Relaxed structures from a DFT study of interstitial In near the interface of amorphous Al2O3 on amorphous InGaZn4O7

They can include metastable forms and reference structures, such as a clean host or a free molecule. Learned potentials proposed many of the starting structures, and made any amorphous part.

A periodic cell (Al52Ga11In12O155Zn44, charge +2, net moment 1 μB), relaxed in r2SCAN:
274
Lattice="11 0 0 0 11 0 0 0 25.5228" pbc="T T T"
Al 3.579 1.292 0.028
Zn 3.574 4.318 0.039
Zn 0.524 1.314 0.13
O 5.522 3.867 0.136
Zn 2.35 6.782 0.078
O 8.529 7.694 0.242
Al 10.633 4.579 0.299
Zn 5.047 8.644 0.344
Zn 10.532 7.895 0.449
Ga 6.624 0.475 0.484
In 7.432 5.772 0.601
O 6.977 9.703 0.554
O 3.153 8.751 0.731
Zn 8.602 2.274 1.429
O 2.884 5.547 1.379
O 5.882 7.186 1.462
O 3.944 1.805 1.688
O 10.436 1.567 1.807
O 6.848 1.316 2.114
O 7.733 3.942 2.101
O 10.794 4.478 2.111
In 7.72 8.49 2.1
In 5.657 3.105 2.193
O 0.775 7.614 2.163
Zn 4.197 6.609 2.287
Zn 1.292 5.73 2.533
Zn 2.313 8.901 2.513
Zn 10.682 10.884 2.71
O 8.123 6.475 2.755
O 9.53 9.328 2.934
O 1.679 10.686 3.029
Ga 3.073 0.966 3.097
O 4.78 4.868 3.127
Zn 0.414 2.723 3.15
In 9.14 4.722 3.574
O 3.761 7.977 3.62
O 6.949 9.624 3.644
Zn 10.566 7.806 3.682
O 2.224 2.454 3.847
In 6.386 5.886 3.837
O 4.419 0.026 3.929
Zn 6.312 0.688 3.892
O 5.48 2.642 4.388
O 1.963 5.471 4.403
Zn 5.239 9.059 4.452
Ga 8.641 10.05 4.576
O 10.277 0.188 4.721
O 10.309 3.319 4.722
In 3.522 3.912 4.716
O 9.986 6.311 4.94
Zn 2.488 7.323 4.972
O 0.908 8.479 4.989
Zn 1.059 10.437 5.033
O 7.685 4.964 5.232
O 7.706 0.503 5.324
O 6.415 7.326 5.324
Zn 4.307 0.459 5.832
In 0.44 4.825 5.765
O 8.939 8.659 5.76
Zn 9.478 1.628 5.877
Ga 8.21 6.874 5.883
O 2.415 0.176 6.2
In 6.486 3.347 6.171
O 4.71 4.865 6.163
O 5.242 9.746 6.279
Zn 4.935 6.826 6.467
O 1.937 3.595 6.669
In 10.724 8.007 6.71
O 3.189 7.677 6.764
Zn 6.784 10.947 6.941
Zn 1.569 1.674 6.985
O 5.417 1.527 7.06
O 8.205 2.471 7.135
O 0.565 6.175 7.428
Zn 2.609 9.551 7.401
O 10.75 1.515 7.565
O 8.719 6.953 7.713
O 0.72 9.414 7.755
Zn 5.248 8.902 8.046
O 6.369 4.116 8.233
Zn 4.718 4.929 8.234
Zn 2.314 6.762 8.246
O 5.523 6.933 8.417
Zn 9.739 2.891 8.527
Ga 2.019 3.787 8.548
Zn 4.278 1.128 8.598
O 6.88 9.889 8.611
Zn 0.075 10.952 8.706
Zn 7.042 2.343 8.781
Zn 7.412 5.704 8.829
O 3.871 10.173 8.796
O 2.622 2.077 8.901
Zn 10.332 5.708 8.99
O 3.115 5.122 9.167
In 8.441 8.591 9.198
O 8.857 4.498 9.327
O 0.448 3.993 9.435
O 9.573 10.219 9.771
O 5.714 1.432 9.947
O 2.427 7.699 9.867
O 8.6 2.08 10.069
O 10.444 7.196 10.223
O 1.259 0.001 10.284
O 7.545 7.106 10.357
Zn 5.562 7.257 10.401
Zn 5.775 10.432 10.435
In 2.881 9.599 10.675
Ga 8.649 0.458 10.912
In 2.212 1.721 11.037
Ga 1.089 7.288 11.047
Ga 8.461 3.714 11.102
O 4.834 8.869 11.205
O 6.635 3.967 11.312
Zn 3.451 5.145 11.311
Ga 5.452 2.541 11.401
Zn 0.44 4.407 11.403
Zn 10.858 10.029 11.448
O 3.743 3.228 11.495
O 7.29 10.477 11.538
O 3.659 0.315 11.716
Zn 8.988 6.964 11.734
O 9.635 4.982 11.83
O 4.965 6.175 11.934
O 1.254 8.829 12.032
O 1.701 5.803 12.053
O 9.898 0.484 12.233
O 0.778 2.692 12.19
O 9.464 8.66 12.622
O 8.465 2.653 12.848
Zn 6.486 5.321 12.783
Zn 4.768 7.875 12.993
O 5.68 1.657 13.108
Zn 7.859 9.585 13.135
Ga 10.214 2.059 13.185
Al 4.193 0.534 13.372
O 8.014 6.273 13.582
Zn 0.056 8.589 13.697
Zn 9.684 5.335 13.796
O 3.033 7.548 13.864
Al 2.024 6.092 14.044
Ga 7.144 2.446 14.11
Zn 4.325 3.265 14.058
O 6.361 8.339 14.101
O 3.203 1.658 14.172
Zn 1.602 2.701 14.165
O 2.737 4.441 14.212
O 0.236 6.682 14.232
O 6.198 4.089 14.322
O 4.255 9.99 14.294
O 10.492 3.75 14.381
O 0.212 1.306 14.483
O 7.218 10.654 14.627
O 1.26 9.656 14.81
Al 2.876 8.944 14.927
Al 7.572 7.319 14.975
Al 5.796 9.772 15.259
Al 0.374 0.006 15.563
O 7.812 1.908 15.755
O 9.05 7.828 15.826
O 9.719 10.423 15.944
Al 8.145 0.203 15.985
O 4.35 5.688 16.001
O 1.838 6.02 15.985
O 4.573 3.229 16.121
Al 10.742 3.761 16.103
Al 2.97 4.429 16.14
Al 5.9 4.781 16.05
Al 0.194 6.712 16.063
O 1.488 3.258 16.245
O 6.824 6.372 16.225
O 5.31 0.156 16.541
O 10.103 5.415 16.579
O 3.196 8.437 16.572
O 6.368 8.898 16.696
O 7.385 4.154 16.975
O 0.335 8.207 17.048
Al 9.728 8.968 16.961
O 0.908 0.512 17.08
Al 4.822 1.778 17.095
O 9.844 2.851 17.242
Al 3.498 6.492 17.391
Al 1.598 1.994 17.524
Al 7.946 2.534 17.532
Al 8.535 5.375 17.526
O 7.724 0.032 17.72
Al 6.409 7.462 17.796
Al 1.927 8.668 17.806
O 3.269 1.539 17.927
O 3.067 4.719 17.922
Al 6.069 10.246 17.967
O 6.143 2.335 18.193
O 5.003 6.567 18.429
O 7.765 6.598 18.564
O 2.394 7.197 18.599
O 9.456 9.426 18.66
O 2.208 10.03 18.844
O 1.075 2.931 18.922
O 8.763 1.904 19.102
Al 10.179 3.068 19.098
O 9.153 4.57 19.079
O 5.976 8.825 19.076
Al 8.922 0.14 19.238
Al 3.304 0.35 19.243
O 5.065 0.131 19.308
Al 2.483 4.171 19.465
Al 5.711 3.09 19.709
O 6.422 4.684 20.044
O 1.105 5.281 20.043
O 3.907 3.087 20.1
Al 8.157 5.608 20.134
Al 5.16 5.924 20.066
O 0.698 8.402 20.146
Al 9.971 8.492 20.054
O 10.65 0.243 20.262
Al 1.98 6.951 20.301
Al 1.158 10.135 20.407
O 9.322 6.972 20.461
Al 5.01 8.64 20.548
O 3.539 5.566 20.625
O 7.733 10.806 20.554
Al 6.078 0.334 20.83
O 2.421 0.421 20.79
O 10.503 3.022 20.946
O 3.276 8.329 20.951
O 5.879 2.054 21.139
O 5.812 7.153 21.187
Al 0.534 4.364 21.405
O 9.473 9.171 21.64
O 5.273 9.98 21.647
Al 10.717 1.418 21.666
Al 4.235 2.601 21.83
O 8.317 5.534 22.01
O 2.136 3.766 22.058
O 1.783 6.615 22.114
Al 8.977 7.283 22.171
Al 8.369 10.475 22.226
O 0.92 10.052 22.363
O 9.216 1.106 22.536
Al 3.243 5.327 22.485
Al 2.323 0.302 22.576
Al 2.922 8.073 22.703
O 3.933 1.137 22.785
O 4.665 4.061 22.799
O 1.038 1.596 22.95
O 6.811 0.308 23.014
O 10.742 4.822 22.95
O 7.597 7.89 23.03
Al 5.918 7.216 23.064
O 4.149 6.831 23.161
Al 8.917 4.568 23.314
O 10.366 7.486 23.277
O 7.525 3.36 23.379
Al 10.573 9.298 23.363
Al 5.046 10.553 23.37
O 3.23 9.83 23.478
Al 7.878 1.643 23.551
Al 0.729 6.355 23.603
Al 1.616 3.243 23.764
Al 6.008 4.188 23.944
O 8.925 9.919 23.901
O 2.269 5.099 24.102
O 5.723 8.85 24.08
O 6.452 5.862 24.189
O 1.852 7.88 24.156
Al 7.681 8.845 24.555
O 2.973 2.698 24.775
Al 2.07 9.537 24.982
O 5.017 0.368 25.089
O 0.352 3.159 25.082
O 9.015 4.741 25.108
O 0.247 9.53 25.096
O 7.995 1.47 25.283
O 0.316 6.145 25.411
O 2.139 0.273 25.514

A periodic cell (Al52Ga11In12O155Zn44, charge +1), relaxed in r2SCAN:
274
Lattice="11 0 0 0 11 0 0 0 25.5228" pbc="T T T"
Al 3.575 1.317 0.001
Zn 3.547 4.394 -0.001
Zn 0.516 1.332 0.133
O 5.512 3.908 0.125
O 8.506 7.683 0.235
Al 10.618 4.578 0.303
Zn 2.181 6.935 0.295
Zn 5.021 8.636 0.318
Zn 10.477 7.905 0.425
Ga 6.611 0.467 0.482
O 6.975 9.7 0.548
In 7.392 5.743 0.611
O 3.142 8.822 0.742
Zn 8.591 2.258 1.431
O 2.874 5.567 1.378
O 5.855 7.197 1.403
O 3.936 1.8 1.668
O 10.424 1.547 1.793
O 6.83 1.309 2.106
O 7.725 3.919 2.086
O 10.789 4.47 2.109
O 0.845 7.595 2.12
In 7.687 8.463 2.103
In 5.641 3.104 2.182
Zn 4.224 6.588 2.29
Zn 1.305 5.671 2.581
Zn 2.357 8.923 2.557
O 8.052 6.444 2.749
Zn 10.672 10.859 2.689
O 9.533 9.287 2.917
O 1.675 10.698 3.007
Ga 3.075 0.973 3.087
O 4.76 4.848 3.13
Zn 0.394 2.697 3.158
In 9.123 4.713 3.566
Zn 10.608 7.788 3.638
O 3.784 7.967 3.626
O 6.959 9.628 3.643
O 2.212 2.447 3.843
O 4.417 0.021 3.916
Zn 6.316 0.694 3.893
In 6.356 5.838 3.912
O 5.486 2.634 4.393
O 1.962 5.464 4.434
Zn 5.256 9.056 4.46
Ga 8.65 10.039 4.574
O 10.278 0.176 4.699
O 10.29 3.301 4.72
In 3.514 3.894 4.742
O 9.982 6.332 4.912
Zn 2.505 7.311 4.98
O 0.93 8.49 4.954
Zn 1.07 10.454 5.01
O 7.718 0.505 5.318
O 7.706 4.947 5.259
O 6.435 7.335 5.34
Zn 4.313 0.474 5.817
In 0.419 4.812 5.779
O 8.94 8.685 5.805
Zn 9.478 1.63 5.862
Ga 8.234 6.882 5.883
O 4.738 4.885 6.149
O 2.421 0.18 6.192
In 6.499 3.333 6.181
O 5.25 9.761 6.28
Zn 4.944 6.848 6.476
O 1.96 3.595 6.668
In 10.755 8.024 6.682
O 3.195 7.69 6.772
Zn 6.796 10.963 6.94
Zn 1.571 1.679 6.977
O 5.417 1.53 7.063
O 8.204 2.445 7.156
O 0.576 6.191 7.428
Zn 2.626 9.565 7.391
O 10.755 1.512 7.559
O 8.723 6.931 7.719
O 0.742 9.406 7.77
Zn 5.255 8.913 8.042
O 6.367 4.11 8.248
Zn 4.72 4.94 8.214
Zn 2.316 6.775 8.256
O 5.527 6.943 8.427
Zn 9.739 2.896 8.516
Ga 2.025 3.794 8.546
Zn 4.279 1.135 8.595
O 6.884 9.902 8.619
Zn 0.075 10.949 8.698
Zn 7.043 2.34 8.796
Zn 7.411 5.703 8.825
O 3.879 10.181 8.803
O 2.628 2.086 8.918
Zn 10.33 5.718 8.969
O 3.125 5.124 9.176
In 8.454 8.587 9.153
O 8.861 4.502 9.334
O 0.454 3.997 9.437
O 9.572 10.215 9.778
O 2.458 7.693 9.891
O 5.708 1.434 9.957
O 8.611 2.084 10.077
O 10.463 7.185 10.235
O 1.26 0.003 10.282
O 7.554 7.124 10.355
Zn 5.572 7.271 10.403
Zn 5.801 10.428 10.421
In 2.889 9.61 10.675
Ga 8.659 0.461 10.917
In 2.206 1.73 11.034
Ga 8.466 3.72 11.099
Ga 1.105 7.287 11.054
O 4.845 8.885 11.215
O 6.64 3.964 11.325
Zn 3.461 5.154 11.293
Ga 5.452 2.541 11.408
Zn 0.442 4.418 11.395
Zn 10.863 10.026 11.435
O 3.748 3.236 11.534
O 7.279 10.532 11.573
O 3.636 0.326 11.741
Zn 8.998 6.975 11.719
O 9.637 4.985 11.837
O 4.97 6.184 11.936
O 1.258 8.832 12.038
O 1.711 5.804 12.069
O 9.915 0.487 12.235
O 0.782 2.704 12.201
O 9.464 8.664 12.63
Zn 6.493 5.33 12.78
O 8.469 2.655 12.857
Zn 4.769 7.884 12.99
O 5.671 1.667 13.126
Zn 7.86 9.592 13.133
Ga 10.218 2.064 13.185
Al 4.183 0.545 13.387
O 8.016 6.28 13.588
Zn 0.061 8.6 13.693
Zn 9.688 5.347 13.794
O 3.037 7.555 13.871
Zn 4.323 3.276 14.044
Al 2.027 6.097 14.04
Ga 7.144 2.455 14.113
O 6.36 8.347 14.104
O 3.204 1.661 14.213
Zn 1.605 2.708 14.165
O 2.737 4.447 14.225
O 0.242 6.694 14.24
O 6.2 4.099 14.325
O 4.255 9.998 14.302
O 10.496 3.765 14.386
O 0.207 1.321 14.496
O 7.223 10.657 14.635
O 1.263 9.667 14.815
Al 2.878 8.951 14.93
Al 7.572 7.327 14.975
Al 5.798 9.78 15.259
Al 0.377 0.017 15.568
O 7.811 1.915 15.761
O 9.044 7.838 15.834
O 9.722 10.433 15.949
Al 8.147 0.211 15.989
Al 5.899 4.789 16.048
O 4.351 5.698 16.003
O 1.845 6.031 15.993
O 4.577 3.242 16.124
Al 10.745 3.773 16.106
Al 2.975 4.434 16.142
Al 0.202 6.72 16.068
O 6.824 6.381 16.227
O 1.488 3.268 16.252
O 5.311 0.166 16.542
O 10.108 5.428 16.586
O 3.194 8.447 16.576
O 6.361 8.906 16.698
O 7.387 4.165 16.973
Al 9.728 8.976 16.963
O 0.906 0.523 17.087
Al 4.822 1.788 17.092
O 0.336 8.217 17.051
O 9.844 2.863 17.242
Al 3.49 6.499 17.389
Al 1.599 2.004 17.529
Al 7.945 2.547 17.53
Al 8.534 5.389 17.524
O 7.725 0.032 17.722
Al 6.404 7.47 17.795
Al 1.928 8.678 17.811
O 3.271 1.546 17.926
O 3.066 4.726 17.925
Al 6.067 10.256 17.969
O 6.146 2.344 18.19
O 4.999 6.575 18.425
O 7.762 6.609 18.565
O 2.393 7.206 18.601
O 9.458 9.433 18.661
O 2.214 10.04 18.846
O 1.074 2.941 18.925
O 8.761 1.911 19.098
Al 10.177 3.078 19.097
O 9.149 4.58 19.077
O 5.97 8.833 19.073
Al 8.923 0.147 19.238
Al 3.309 0.362 19.248
O 5.069 0.145 19.309
Al 2.483 4.186 19.475
Al 5.71 3.094 19.708
O 6.421 4.689 20.039
O 1.098 5.297 20.043
O 3.908 3.09 20.09
Al 8.156 5.619 20.134
Al 5.158 5.929 20.06
O 0.701 8.416 20.144
Al 9.974 8.502 20.056
O 10.651 0.254 20.259
Al 1.981 6.964 20.305
Al 1.16 10.148 20.411
O 9.324 6.982 20.459
Al 5.006 8.644 20.546
O 3.536 5.569 20.615
O 7.735 10.807 20.552
Al 6.083 0.341 20.84
O 2.422 0.431 20.792
O 10.492 3.031 20.94
O 3.278 8.331 20.955
O 5.875 2.062 21.139
O 5.819 7.157 21.172
Al 0.527 4.372 21.402
O 9.483 9.18 21.642
O 5.268 9.985 21.64
Al 10.712 1.43 21.665
Al 4.222 2.609 21.824
O 2.138 3.765 22.029
O 8.324 5.537 22.003
O 1.787 6.632 22.113
Al 8.991 7.282 22.174
Al 8.368 10.475 22.227
O 0.917 10.067 22.365
O 9.213 1.108 22.534
Al 3.238 5.331 22.48
Al 2.316 0.315 22.582
Al 2.933 8.064 22.718
O 3.928 1.144 22.782
O 4.661 4.068 22.785
O 1.034 1.615 22.935
O 10.74 4.823 22.947
O 6.807 0.312 22.993
O 7.603 7.901 23.014
O 4.162 6.822 23.141
Al 5.926 7.214 23.05
Al 8.912 4.574 23.316
O 10.385 7.487 23.273
O 7.519 3.362 23.366
Al 10.572 9.301 23.359
Al 5.04 10.552 23.363
Al 7.871 1.647 23.546
O 3.23 9.828 23.465
Al 0.764 6.352 23.625
Al 1.611 3.264 23.755
Al 6.002 4.196 23.932
O 8.921 9.918 23.901
O 2.237 5.094 24.073
O 5.721 8.853 24.063
O 6.471 5.862 24.158
O 1.878 7.867 24.185
Al 7.673 8.842 24.554
O 2.983 2.734 24.759
Al 2.066 9.557 24.967
O 5.011 0.376 25.07
O 0.349 3.169 25.076
O 9.003 4.739 25.106
O 0.245 9.525 25.089
O 7.977 1.467 25.274
O 2.127 0.306 25.441
O 0.285 6.151 25.412

A periodic cell (Al52Ga11In12O155Zn44, charge +3), relaxed in r2SCAN:
274
Lattice="11 0 0 0 11 0 0 0 25.5228" pbc="T T T"
O 2.148 0.256 0.045
Al 3.582 1.284 0.048
Zn 3.583 4.294 0.041
Zn 2.411 6.741 0.018
Zn 0.529 1.302 0.121
O 5.529 3.857 0.146
O 8.534 7.704 0.237
Al 10.647 4.576 0.297
Zn 10.553 7.896 0.434
Zn 5.068 8.66 0.369
Ga 6.633 0.488 0.486
In 7.462 5.791 0.585
O 6.971 9.709 0.561
O 3.172 8.727 0.742
Zn 8.609 2.297 1.425
O 2.888 5.538 1.376
O 5.914 7.166 1.533
O 3.952 1.816 1.704
O 10.445 1.589 1.821
O 6.861 1.335 2.119
O 7.736 3.975 2.116
O 10.8 4.483 2.115
In 7.759 8.518 2.091
In 5.662 3.117 2.197
O 0.76 7.627 2.181
Zn 4.169 6.623 2.282
Zn 1.29 5.755 2.509
Zn 2.3 8.911 2.505
Zn 10.699 10.911 2.724
O 8.205 6.515 2.762
O 9.543 9.363 2.933
Ga 3.078 0.972 3.108
Zn 0.433 2.742 3.146
O 4.801 4.893 3.131
O 1.685 10.693 3.056
In 9.159 4.736 3.581
O 3.757 7.987 3.618
O 6.952 9.626 3.637
Zn 10.546 7.818 3.697
In 6.42 5.947 3.75
O 4.427 0.034 3.935
Zn 6.313 0.69 3.886
O 2.239 2.474 3.85
O 5.473 2.655 4.385
O 1.973 5.475 4.387
Zn 5.241 9.066 4.448
Ga 8.642 10.062 4.569
O 10.278 0.198 4.738
O 10.327 3.335 4.722
In 3.538 3.932 4.7
O 10.007 6.292 4.957
Zn 2.482 7.334 4.964
O 0.897 8.47 5
Zn 1.047 10.424 5.067
O 7.67 4.992 5.197
O 7.702 0.505 5.322
O 6.401 7.325 5.298
O 8.952 8.631 5.697
Zn 4.312 0.455 5.841
In 0.461 4.833 5.758
Zn 9.481 1.629 5.887
Ga 8.193 6.871 5.873
O 2.421 0.182 6.202
In 6.481 3.369 6.157
O 4.694 4.859 6.175
O 5.24 9.739 6.277
Zn 4.937 6.819 6.458
O 1.928 3.6 6.67
In 10.703 7.994 6.722
O 3.191 7.67 6.752
Zn 6.783 10.943 6.937
Zn 1.575 1.674 6.995
O 5.424 1.533 7.055
O 8.209 2.501 7.11
O 0.562 6.169 7.425
Zn 2.61 9.544 7.403
O 10.752 1.524 7.566
O 8.716 6.979 7.696
O 0.707 9.441 7.703
Zn 5.257 8.905 8.053
O 6.38 4.13 8.217
Zn 2.319 6.753 8.232
Zn 4.728 4.931 8.252
O 5.525 6.935 8.406
Zn 9.748 2.892 8.534
Zn 4.286 1.126 8.598
Ga 2.025 3.785 8.551
O 6.891 9.89 8.591
Zn 0.089 10.957 8.708
Zn 7.048 2.353 8.764
Zn 7.425 5.711 8.827
O 3.87 10.171 8.788
O 2.624 2.072 8.887
Zn 10.341 5.704 9.007
O 3.116 5.127 9.156
In 8.429 8.607 9.245
O 8.863 4.497 9.317
O 0.451 3.996 9.429
O 2.391 7.715 9.835
O 9.591 10.227 9.756
O 5.727 1.438 9.938
O 8.594 2.08 10.058
O 10.427 7.212 10.207
O 1.266 0.005 10.287
O 7.543 7.092 10.354
Zn 5.562 7.249 10.4
Zn 5.735 10.456 10.475
In 2.875 9.59 10.672
Ga 8.645 0.453 10.893
In 2.229 1.716 11.045
Ga 1.075 7.294 11.037
Ga 8.462 3.713 11.103
O 4.823 8.854 11.196
O 6.638 3.978 11.296
Zn 3.446 5.144 11.33
Ga 5.459 2.551 11.393
Zn 0.444 4.401 11.408
O 3.747 3.23 11.457
Zn 10.859 10.039 11.461
O 7.32 10.394 11.475
O 3.703 0.306 11.682
Zn 8.984 6.958 11.746
O 9.639 4.984 11.821
O 4.966 6.171 11.931
O 1.694 5.809 12.034
O 1.254 8.831 12.025
O 9.875 0.482 12.229
O 0.774 2.682 12.175
O 9.472 8.658 12.614
O 8.465 2.659 12.839
Zn 6.487 5.318 12.785
Zn 4.771 7.868 12.998
O 5.699 1.646 13.085
Zn 7.867 9.585 13.132
Ga 10.212 2.055 13.182
Al 4.211 0.528 13.352
O 8.017 6.269 13.577
Zn 0.056 8.583 13.7
Zn 9.687 5.327 13.798
O 3.033 7.547 13.859
O 3.2 1.665 14.104
Ga 7.147 2.443 14.108
Zn 4.326 3.265 14.066
Al 2.024 6.093 14.053
O 6.365 8.336 14.095
Zn 1.596 2.701 14.165
O 2.735 4.441 14.2
O 0.235 6.676 14.225
O 6.195 4.082 14.318
O 4.259 9.991 14.284
O 10.494 3.739 14.375
O 0.218 1.292 14.465
O 7.218 10.655 14.616
O 1.261 9.651 14.805
Al 2.879 8.943 14.924
Al 7.576 7.317 14.976
Al 5.798 9.77 15.256
Al 0.373 0.001 15.558
O 7.816 1.905 15.748
O 9.06 7.821 15.82
O 9.718 10.417 15.938
Al 8.145 0.199 15.981
O 4.349 5.68 15.999
O 1.834 6.015 15.981
O 4.566 3.217 16.114
Al 10.742 3.755 16.102
Al 2.967 4.427 16.14
Al 5.902 4.779 16.051
Al 0.188 6.709 16.061
O 1.489 3.251 16.239
O 6.823 6.369 16.22
O 5.312 0.152 16.536
O 10.102 5.408 16.572
O 3.2 8.434 16.568
O 6.38 8.895 16.691
O 7.386 4.148 16.974
O 0.337 8.203 17.047
Al 9.73 8.964 16.961
O 0.91 0.509 17.072
Al 4.824 1.773 17.098
O 9.844 2.845 17.241
Al 3.505 6.486 17.395
Al 1.598 1.989 17.523
Al 7.947 2.527 17.532
Al 8.54 5.366 17.528
O 7.725 0.034 17.717
Al 6.414 7.458 17.795
Al 1.931 8.663 17.802
O 3.27 1.536 17.927
O 3.068 4.715 17.92
Al 6.073 10.241 17.963
O 6.144 2.332 18.194
O 5.01 6.56 18.428
O 7.771 6.593 18.561
O 2.401 7.195 18.6
O 9.456 9.423 18.66
O 2.206 10.025 18.842
O 1.077 2.927 18.92
O 8.765 1.901 19.105
Al 10.181 3.064 19.1
O 9.159 4.567 19.082
O 5.978 8.821 19.074
Al 8.925 0.138 19.238
Al 3.303 0.344 19.24
O 5.064 0.124 19.302
Al 2.485 4.164 19.462
Al 5.717 3.089 19.711
O 6.427 4.682 20.05
O 1.112 5.276 20.047
O 3.912 3.087 20.105
Al 8.16 5.605 20.135
Al 5.165 5.923 20.069
O 0.699 8.394 20.149
Al 9.972 8.489 20.055
O 10.653 0.237 20.266
Al 1.983 6.947 20.301
Al 1.161 10.128 20.406
O 9.319 6.971 20.466
O 3.544 5.567 20.632
Al 5.013 8.641 20.55
O 7.734 10.804 20.558
Al 6.077 0.329 20.816
O 2.425 0.417 20.789
O 10.508 3.019 20.951
O 3.278 8.332 20.956
O 5.884 2.047 21.141
O 5.81 7.153 21.194
Al 0.54 4.36 21.408
O 9.477 9.17 21.646
Al 10.72 1.414 21.667
O 5.282 9.98 21.653
Al 4.244 2.597 21.832
O 8.319 5.532 22.018
O 2.139 3.762 22.069
O 1.784 6.612 22.12
Al 8.976 7.283 22.174
Al 8.371 10.476 22.227
O 0.932 10.04 22.363
O 9.22 1.106 22.54
Al 3.247 5.325 22.485
Al 2.33 0.295 22.572
Al 2.92 8.077 22.703
O 3.938 1.133 22.79
O 4.669 4.057 22.809
O 6.818 0.303 23.04
O 1.042 1.583 22.961
O 10.749 4.818 22.958
O 7.595 7.889 23.033
Al 5.915 7.218 23.068
O 4.145 6.833 23.175
Al 8.927 4.561 23.311
O 10.361 7.486 23.289
O 7.531 3.359 23.391
Al 10.578 9.299 23.36
Al 5.051 10.56 23.373
O 3.235 9.833 23.493
Al 7.886 1.641 23.556
Al 0.723 6.356 23.601
Al 1.62 3.229 23.765
O 8.931 9.92 23.906
Al 6.013 4.186 23.951
O 2.284 5.093 24.112
O 5.727 8.845 24.097
O 6.445 5.865 24.208
O 1.851 7.883 24.16
Al 7.679 8.853 24.547
O 2.968 2.68 24.785
Al 2.081 9.531 24.992
O 5.021 0.369 25.105
O 0.356 3.15 25.088
O 9.025 4.735 25.113
O 0.255 9.539 25.098
O 8.012 1.475 25.293
O 0.33 6.142 25.418
